Within r²SCAN + harmonic transition-state theory, an N(Ga)2(Al) dangling-bond defect near the interfaces of Si3N4 with the polar faces of Al0.25Ga0.75N (0.8 Å into the Al0.25Ga0.75N from interface 2, the N face, (000-1), of Al0.25Ga0.75N against Si3N4, total charge 0, reaction: N-H → bare N + H on a nearby anion) (remark: one path at one site in one model; only H's modes are counted; no tunnelling; not checked against measurements) is found to have a forward H/D kinetic isotope effect at 125 °C of 4.1, a forward H/D kinetic isotope effect at 400 °C of 2.4, a KIE (k_H/k_D) of the reverse reaction at 125 °C of 4.1 and a KIE (k_H/k_D) of the reverse reaction at 400 °C of 2.4. near-interfacial oxygen vacancy in the Al2O3/Al0.25Ga0.75N(0001) system (1.1 Å into the amorphous Al2O3 from interface 1, the Ga face, (0001), of Al0.25Ga0.75N against Al2O3, total charge +2, reaction: H in the O vacancy + H on a nearby anion → the vacancy + H2) was studied in r²SCAN + harmonic transition-state theory (remark: one path at one site in one model; the reactants have a lower arrangement; only H's modes are counted, with one too many at the saddle; no tunnelling; not checked against measurements), where its forward H/D kinetic isotope effect at 125 °C equals 2.1 and its forward H/D kinetic isotope effect at 400 °C equals 1.4. Within r²SCAN + harmonic transition-state theory, a Ge•(Si₂Ge) dangling bond near the relaxed Si0.25Ge0.75(001)/SiO2 boundary (0.9 Å into the Si0.25Ge0.75 from interface 1, total charge 0, reaction: Ge• + HF → Ge-F + H) (remark: one path at one site in one model; the released atom ends up bonded, not free; an end point may not be fully relaxed; only H's modes are counted; no tunnelling; not checked against measurements) is found to have a forward H/D kinetic isotope effect at 125 °C of 6.3 and a forward H/D kinetic isotope effect at 400 °C of 3.0. Within r²SCAN + harmonic transition-state theory, an N dangling bond (backed by two Si) near the interface of nitrided SiO2 on Si(001) (1.9 Å into the amorphous SiO2 from interface 2, total charge +1, reaction: N-H → bare N + H on a nearby anion) (remark: one path at one site in one model; a carrier stays in the bands, so the reacting atoms have another charge; only H's modes are counted; no tunnelling; not checked against measurements) is found to have a forward H/D kinetic isotope effect at 125 °C of 3.5, a forward H/D kinetic isotope effect at 400 °C of 2.3, a KIE (k_H/k_D) of the reverse reaction at 125 °C of 3.3 and a KIE (k_H/k_D) of the reverse reaction at 400 °C of 2.1. Within r²SCAN + harmonic transition-state theory, a regular Si–Si bond near the relaxed Si0.5Ge0.5(001)/SiO2 interface (0.7 Å into the Si0.5Ge0.5 from interface 2, total charge 0, reaction: Si-Si + HF → Si-F + H-Si) (remark: one path at one site in one model; only H's modes are counted; no tunnelling; not checked against measurements) is found to have a forward H/D kinetic isotope effect at 125 °C of 4.4, a forward H/D kinetic isotope effect at 400 °C of 2.5, a KIE (k_H/k_D) of the reverse reaction at 125 °C of 2.3 and a KIE (k_H/k_D) of the reverse reaction at 400 °C of 1.7. Within r²SCAN + harmonic transition-state theory, an O vacancy near the interface of SiO2 on the polar faces of 4H-SiC (1.2 Å into the amorphous SiO2 from interface 2, the C face, (000-1), of 4H-SiC against SiO2, total charge 0, reaction: among the atoms of Si-Si + H2, a step that breaks H-H and forms Si-H and Si-H) (remark: one path at one site in one model; a more direct path may be much lower; only H's modes are counted; no tunnelling; not checked against measurements) is found to have a forward H/D kinetic isotope effect at 125 °C of 1.5, a forward H/D kinetic isotope effect at 400 °C of 1.7, a KIE (k_H/k_D) of the reverse reaction at 125 °C of 2.4 and a KIE (k_H/k_D) of the reverse reaction at 400 °C of 1.8. Within r²SCAN + harmonic transition-state theory, Ge DB with Ge_2O backbonding near the GeO2/Ge(001) interface (0.9 Å into the Ge from interface 1, total charge 0, reaction: among the atoms of Ge-Cl + H2O, a step that breaks Ge-Cl and O-H and forms Ge-O, Ge-Cl, Ge-O and O-H) (remark: one path at one site in one model; a more direct path may be much lower; may include a change elsewhere in the stack; more than one step, with one saddle converged; only H's modes are counted, with one too many at the saddle; no tunnelling; not checked against measurements) is found to have a forward H/D kinetic isotope effect at 125 °C of 2.3, a forward H/D kinetic isotope effect at 400 °C of 1.6, a KIE (k_H/k_D) of the reverse reaction at 125 °C of 1.4 and a KIE (k_H/k_D) of the reverse reaction at 400 °C of 1.2. a regular Si-O bond near the interface of HfO2/nitrided SiO2 on Si(001) (1.4 Å into the amorphous SiO2 from interface 2, the first interface of SiO2 with HfO2, total charge 0, reaction: Si-O + H2O → Si-OH + H-O) was studied in r²SCAN + harmonic transition-state theory (remark: one path at one site in one model; the reactants have a lower arrangement; only H's modes are counted, with one too many at the saddle; no tunnelling; not checked against measurements), where its forward H/D kinetic isotope effect at 125 °C equals 1.0 and its forward H/D kinetic isotope effect at 400 °C equals 1.0. Within r²SCAN+rVV10 + harmonic transition-state theory, an O vacancy near the interface of amorphous Al2O3 on one-layer MoS2 (3.7 Å into the amorphous Al2O3 from interface 1, total charge +1, reaction: H in the O vacancy → the vacancy + H on a nearby anion) (remark: one path at one site in one model; only H's modes are counted; no tunnelling; not checked against measurements) is found to have a forward H/D kinetic isotope effect at 125 °C of 1.6, a forward H/D kinetic isotope effect at 400 °C of 1.5, a KIE (k_H/k_D) of the reverse reaction at 125 °C of 4.3 and a KIE (k_H/k_D) of the reverse reaction at 400 °C of 2.5. Within r²SCAN + harmonic transition-state theory, a vacant N site close to the coherent, pseudomorphic Al0.25Ga0.75N/GaN(0001) interface (0.9 Å into the GaN from interface 2, the N face, (000-1), of GaN against Al0.25Ga0.75N, total charge +2, reaction: H in the N vacancy → the vacancy + H on a nearby anion) (remark: one path at one site in one model; only H's modes are counted; no tunnelling; not checked against measurements) is found to have a forward H/D kinetic isotope effect at 125 °C of 1.1, a forward H/D kinetic isotope effect at 400 °C of 1.3, a KIE (k_H/k_D) of the reverse reaction at 125 °C of 3.9 and a KIE (k_H/k_D) of the reverse reaction at 400 °C of 2.3. Within r²SCAN + harmonic transition-state theory, a •Si≡SiO2 dangling-bond center close to the interface between SiO2 and (110)-oriented Si0.75Ge0.25 biaxially strained to Si (1.4 Å into the amorphous SiO2 from interface 1, total charge 0, reaction: Si-F + H2O → Si-OH + HF) (remark: one path at one site in one model; an end point may not be fully relaxed; more than one step, with one saddle converged; the reactants have a lower arrangement; only H's modes are counted, with one too many at the saddle; no tunnelling; not checked against measurements) is found to have a forward H/D kinetic isotope effect at 125 °C of 2.2 and a forward H/D kinetic isotope effect at 400 °C of 1.5.